the gas-phase dissociation Ru(CO)(NH3) → Ru(CO) + NH3
functional: ωB97M-V//ωB97X-D3(BJ)
remark: not checked against measurements
D_0: 1.16 eV

Cl-covered Si(001)-2×1, strained by +1.5% in its plane, reaction H(g) + Cl* → HCl(g) (abstraction by a radical) at a surface Si atom, cell cross-section 2.44 nm² parallel to the surface
functional: RPBE//r2SCAN+rVV10
remark: r2SCAN+rVV10 missed its lab check on barriers
Ea from the adsorbed state: 0.21 eV
transition-state energy relative to the separated reactants: 0.25 eV
Ea,rev (from adsorbed products): 0.91 eV
max(Ej − Ei) over all states i and later states j of the reaction path, including the desorbed state: 0.25 eV

a-InGaZnO4 (cooling rate 3 K/ps), O atom (neighbours Zn at 2.10 Å (which has 4 O), In at 2.15 Å (6 O), In at 2.18 Å (6 O), In at 2.32 Å (6 O); 2.55 Å from the defect) at interstitial H (charge -1; as H on metal; nearest metals Zn at 1.8 Å, In at 2.0 Å, Zn at 2.1 Å, Ga at 3.1 Å and Ga at 3.4 Å)
functional: LAK ΔSCF on r2SCAN geometries
remark: not checked against measurements; a learned potential made the glass; usually not the lowest form at this charge; includes a lasting rearrangement of the glass; without the cell's charged background, about 0.2 eV higher per unit of positive charge
O 1s chemical shift in binding energy, referenced to the average of all O sites in the defect-free film: -0.78 eV

polar Pca2₁ phase of Hf0.5Zr0.5O2 with 6.25 cat.% Yb and compensating vacancies on 1.56% of O sites, no applied stress, random alloy modelled by one Hf15Zr15Yb2O63 SQS, single-domain, axis convention: 1 the longest axis, 3 parallel to P on the fluorite-referenced branch
functional: DFT (PBEsol)
remark: not checked against measurements
elastic stiffness C11: 363 GPa
elastic stiffness C22: 374 GPa
elastic stiffness C33: 370 GPa
elastic stiffness C23: 127 GPa
elastic stiffness C13: 117 GPa
elastic stiffness C12: 148 GPa

gaseous GaCl3(NHMe2)⁺, doublet, in loosely held pieces, cation of: trichloro(dimethylamine)gallium
functional: ωB97X-D3(BJ)
shortest Ga–Cl interatomic distance: 2.074 Å
d(Ga–N): 4.010 Å

dissociative (e,2e) reaction of gas-phase SnCl2I2 leading to neutral SnCl2I and the I⁺ ion
functional: r2SCAN-D4//ωB97X-D3(BJ)
remark: not checked against measurements
0 K thermochemical threshold energy: 12.64 eV

CH3N(CH2)CH3 adsorbed on the Ni(111) surface
functional: RPBE//rev-vdW-DF2
remark: the same calculation in rev-vdW-DF2 missed its lab check
E_f [CH4(g)/NH3(g)/H2(g) reference]: 3.81 eV

isolated neutral O–Cs atom pair, minimum-energy electronic state among those found
functional: scalar-relativistic r2SCAN
E(HOMO) at a distance of 0.2 Å: -2.71 eV
E(HOMO) at a distance of 0.25 Å: -2.99 eV
E(HOMO) at a distance of 0.3 Å: -3.43 eV
E(HOMO) at a distance of 0.35 Å: -1.15 eV
E(HOMO) at a distance of 0.4 Å: -2.34 eV
E(HOMO) at a distance of 0.45 Å: -2.49 eV

a-Si3N4 slab terminated by NH2 (4.3 nm⁻²) and NH (4.3 nm⁻²), tetrakis(dimethylamido)titanium adsorbed on a full inhibitor layer of acetylacetone (enol) (bound by Hacac + NH2* → C5H7O2* + NH3; 3.4 per nm²), cell footprint 1.16 nm²
functional: rev-vdW-DF2//r2SCAN+rVV10
remark: not checked against measurements; one patch of a glass that a learned potential made; the slab has a lower form
ΔE_ads for the molecularly adsorbed state (negative = stable): -0.66 eV

a-InGaZnO (In:Ga:Zn = 2:1:1) with one O atom replaced by Cl
functional: HSE06 hybrid DFT
remark: a learned potential made the glass; not checked against measurements; some of its traps are shallow in r2SCAN, and may ionise in a larger cell
spread (1σ) of the +1/-1 defect transition level over sites: 0.36 eV

SiO2(101) (α-cristobalite, OSiMe3: 2.4 nm⁻², OH: 2.4 nm⁻²), Cl atom (bonded to Ta; Cl-Ta 2.26 Å) of intact adsorbed TaCl5, at a coverage of 0.61/nm²
functional: r2SCAN+rVV10
remark: one of several forms of this termination
Δz above the uppermost heavy atom of the adsorbate-free surface: 0.8 Å

SiO2 on Si0.75Ge0.25(110) strained to Si, Si atom (bonded to 2 Si at 2.32 to 2.35 Å and 1 Ge at 2.39 Å; 2.4 Å from the defect's centre; 4.6 Å into the Si0.75Ge0.25 from the interface) at a Si vacancy (charge -1; spin moment 1 μB; 4.5 Å into the Si0.75Ge0.25 from the interface) in a stack
functional: r2SCAN ΔSCF on HSE06 geometries
remark: atoms' shifts narrowly missed their lab check; one small model of the interface; the mean of any spin-split line; includes a move of the unpaired electrons, which photoemission may not show; the frozen core made Si's shifts 12% too large in test molecules
EB(Si 2p) − ⟨EB⟩(Si 2p inside defect-free Si0.75Ge0.25): -0.90 eV

second intermediate in the aqueous cleavage of the Si-N bond of Si(NHSiH3)(NH2)2-NHSiH3 (a cluster model of silicon nitride) by acid hydrolysis with H3O⁺, 3 further explicit waters, etchant at 1 mol/L, associative path; at this point: adduct
functional: B3LYP-D4/C-PCM
r(Si–N_leaving): 1.759 Å
Si–O distance to the incoming group: 1.649 Å
∠(new ligand–central atom–leaving group): 118 °

Ti [P6_3/mmc], H atoms randomly occupying interstitial sites, c = 3.1/100 per lattice site, no phonons, direction-averaged
functional: r2SCAN + Kubo-Greenwood on PBEsol geometries
remark: not checked against measurements; the extrapolation to zero broadening is over 20% unsure; unreliable and perhaps mostly an artifact, as the method gives even the perfect crystal a sizable resistivity
residual electrical resistivity: 14.6 uOhm cm
residual electrical resistivity normalized by defect concentration: 4.7 μΩ cm per % of sites

cyclo[C(CCH)CCHCHCHCH] adsorbed on Mo(110) precovered with 10.7 O per nm², 1.12 nm² of surface per periodic cell
functional: rev-vdW-DF2
remark: this method missed its lab check on clean surfaces; the layer rearranges into a higher form than its reference, and a lower one may exist; the layer has a lower arrangement that the search missed
ΔE_form (ref. CH4(g) and H2(g)): 8.07 eV
coverage-induced change in adsorption energy from the clean surface (positive if weaker): 1.84 eV

dissociative electron attachment to gas-phase SnH2F2 yielding SnHF2⁻ + H
functional: ωB97M-V//ωB97X-D3(BJ)
remark: not checked against measurements
0 K thermochemical threshold energy: 0.08 eV

pristine TiN(100), reaction WCl5 → WCl4* + Cl*, 1.16 nm² slab cell, gas phase at 10 Pa
functional: transition-state theory on r2SCAN+rVV10
remark: this method missed its lab check on sticking probabilities
Arrhenius activation energy for reaction from the adsorbed state (250 °C): 0.93 eV
log10(ν / s⁻¹) of the reaction out of the adsorbed state at 250 °C: 12.8
log10(k/s⁻¹) from the adsorbed state at 250 °C: 3.8
log10 of the back-reaction rate constant in s⁻¹ at 250 °C: 2.7
log10 of the forward turnover frequency in s⁻¹ at 250 °C, neglecting the reverse reaction: 3.6

the reaction MoF4* → MoF3* + F* on Si-terminated Mo3Si(110)
functional: harmonic transition-state theory on r2SCAN+rVV10//rev-vdW-DF2
remark: the same calculation in rev-vdW-DF2 missed its lab check on barriers; a bond is so stretched that an adsorbate may be little more than its pieces
log10 of the forward rate constant in s⁻¹ at 200 °C: 11.1
log10 of the forward rate constant in s⁻¹ at 300 °C: 11.3
log10 of the forward rate constant in s⁻¹ at 400 °C: 11.5

wurtzite ZnO with 50% Be on the cation sublattice, stress-free, Zn24Be24O48 SQS supercell, one configuration, monodomain
functional: DFT (PBEsol)
remark: not checked against measurements; functionals disagree widely
33 component of the piezoelectric stress tensor e: 0.70 C/m2

Mo_Se point defect in suspended monolayer 2H-MoSe2
functional: r2SCAN+rVV10 + SOC
remark: such values missed their lab check
charge-state transition level (+/0) referenced to the VBM: 0.22 eV
charge-state transition level (+/0) under the CBM: 1.24 eV
charge-state transition energy E(+1/0) on the absolute vacuum scale: -5.26 eV
charge-state transition level (0/−) referenced to the VBM: 1.13 eV
charge-state transition level (0/−) under the CBM: 0.33 eV
charge-state transition energy E(0/-1) on the absolute vacuum scale: -4.35 eV

subsurface interstitial F under the Al-terminated γ-TiAl(110) surface, indices of the four-atom cell, 1.5 F atoms/nm², most stable site up to 2.15 Å deep
functional: BEEF-vdW on rescaled rev-vdW-DF2 geometries
remark: the same calculation in rev-vdW-DF2 missed its lab check on pure metals
absorption energy E_abs of F referenced to HF(g) − 1/2 H2(g) (negative when exothermic): 0.81 eV
ΔE relative to on-surface F: 2.37 eV

bare (100)-oriented copper surface, surface Cu atom (bonded to 8 Cu, and to Si of the adsorbate; 0.1 Å above the adsorbate-free surface's top heavy atom; one of 2 alike) beside the adsorbed product of the step SiMe3(NMe2) → SiMe3* + NMe2*, at a coverage of 0.99/nm²
functional: r2SCAN+rVV10
remark: the product may have lower forms
shortest Cu–Cu bond: 2.43 Å
max. Cu-Cu bond distance: 2.57 Å
d(Cu–Si_ads): 2.56 Å

dissociative (e,2e) reaction of gas-phase ZrCl3(OSiH3) leading to neutral ZrCl2(OSiH3) and the Cl⁺ ion
functional: ωB97M-V//ωB97X-D3(BJ)
remark: not checked against measurements
0 K thermochemical threshold energy: 17.95 eV

Zn at the coincidence interface of Cu(111) with Ta-terminated trigonal Ta2N(0001), substituting on the most compressed Cu site, one solute atom per 0.72 nm², matched at 13:9 surface cells, rotated by 13.9°, Ta2N strained by -1.2% and -1.2%
functional: r2SCAN meta-GGA
remark: not checked against measurements; an idealized interface, with no sites tried inside the Ta2N
impurity segregation energy with respect to the substitutional position in bulk Cu (negative = attractive): 0.10 eV

bare GaAs(001)-c(4×4)α, reaction Zn(CH3)2(g) → ZnCH3* + CH3* (dissociative adsorption; ZnCH3 goes to the Ga atom and CH3 to the As atom) at the two atoms of one dimer (bare Ga and bare As), middle dimer in its block, cell area 1.28 nm²
functional: HSE06-D3(BJ)//r2SCAN+rVV10
remark: not checked against measurements
adsorption energy of the reactant before it reacts (negative values mean binding): -0.62 eV
reaction energy relative to the separated reactants: -1.30 eV

gas-phase DEA reaction BH2(OH2) + e⁻ → BH(OH2) + H⁻
functional: PBE0-D3(BJ)//ωB97X-D3(BJ)
remark: not checked against measurements; a structure keeps a stray imaginary mode; the neutral has a lower form
0 K thermochemical threshold energy: 3.32 eV

EtNH2 adsorbed on bare Ge(100), with buckled dimers (p(2×2)), not dissociated, surface concentration 0.78E14 cm-2
functional: r2SCAN+rVV10
shortest bond length between an N atom of the adsorbate and an Ge atom of the surface: 2.08 Å
largest change in d(C–N) from the free to the adsorbed molecule: 0.020 Å

a free-standing (111) film of 5 cation layers cut from polar orthorhombic (Pca21) ZrO2, polar axis c, with 1 × (O replaced by N on the positive face and H⁺ added on the negative face) per 46 Å² cell
functional: one-shot HSE06 on r2SCAN+rVV10 orbitals and geometries
remark: not checked against measurements
surface energy per unit area (mean of both faces, relative to the crystal and free NH3 and H2O at 0 K): 1.3 J m⁻²
energy with respect to the bulk monoclinic (P21/c) phase and isolated NH3 and H2O molecules at 0 K: 445.2 meV per cation
energy of the uncleaved crystal above the bulk monoclinic phase (space group P21/c): 62.4 meV per cation
reaction energy per pair of surface charges added to the bare film, consuming NH3 and releasing H2O (negative = favorable): 0.543 eV

[Sn(H2O)5]²⁺ + C3H2O4²⁻ = [Sn(C3H2O4)(H2O)2] + 3 H2O (aqueous), ligand, in any protonation state: malonate
functional: DLPNO-CCSD(T)/CBS//B3LYP-D4 plus ωB97M-V/SMD solvation with no outer waters
remark: the same calculation in ωB97M-V/SMD missed its lab check; the method's mean absolute error on like measurements is 9.5 log units
log stability constant (log₁₀ K) at 25 °C: 23.5

monoclinic HfO2 [P2_1/c], scandium-on-hafnium substitution, charge 0, spin 1/2, about C1 symmetry, nucleus: Hf with 7 O at 2.04 to 2.23 Å, 2.23 Å from the atom with the most spin
functional: HSE06 hybrid DFT
remark: a lower, rearranged state exists; the isotropic part lacks core polarization
¹⁷⁷Hf Fermi contact hyperfine interaction: -14.5 MHz
axial hyperfine constant b of hafnium-177 with A∥ = a + 2b: -0.68 MHz

bcc W(110) / Mo-terminated A15 Mo3Si(001) junction, bottom-up sequence, lattice matching 20:6 (surface cells), largest strain 1.7%, in-plane rotation of close-packed rows 10° per successive crystal
functional: DFT (PBEsol)
remark: the same calculation in r2SCAN missed its lab check; an idealized interface; a lower structure may exist
work of adhesion between the lower W and the upper Mo3Si: 5.35 J m⁻²

reaction SnCl2⁺(g) → SnCl⁺(g) + Cl(g)
functional: ωB97M-V//ωB97X-D3(BJ)
remark: not checked against measurements
ΔE of dissociation at 0 K: 1.13 eV